r2SCAN with semicore states gives an O atom (bonded to 1 In, 1 Ga and 2 Zn at 1.91 to 2.26 Å) in low-density a-InGaZnO<sub>4</sub> (ρ = 4.75 g/cm³) (defect-free, quenched sample 1) (remark: such values missed their lab check; a learned potential made the glass) a ¹⁷O C_Q of -3.11 MHz.